NiZn3 [Pm-3m] (compare: mixture) was studied in RPBE against the same mixture relaxed again, where its RPBE reaction energy for formation from the competing phases equals 41 meV per atom. Within RPBE against the same mixture relaxed again, Be₂B₆O₁₁ [No. 2] (compare: mixture) is found to have a RPBE reaction energy for formation from the competing phases of 54 meV per atom.